Computed values

## HgK2GeTe4 [I-42m, tetragonal]
r2SCAN+rVV10 shifted to the HSE06 gap results
theoretical absorption onset relative to the band gap: 0.44 eV
E_onset (direct absorption, α = 10/μm): 2.06 eV
coefficient of direct absorption for 589 nm light: 11 per μm
ideal solar cell efficiency η (thickness L = 0.5 μm, direct absorption): 20.6 %

## Ag4Pd3Y2 [C2/m, monoclinic]
r²SCAN results
mean Bader charge on yttrium atoms: 1.73 e
mean Bader charge on palladium atoms: -0.71 e
mean Bader charge on silver atoms: -0.33 e